We ran DD-r²SCAN on the point defect Se_O in cubic indium sesquioxide (net spin 1 μB at charge +3 and 0 μB at charge +2, in a metastable form at charge +3) (remark: it has rearranged away from the named sites; one charge is never the lowest (negative U); such barriers missed their lab check, and real ones can be far lower) and found that its Marcus capture barrier (electron capture at charge +3) is 1.52 eV.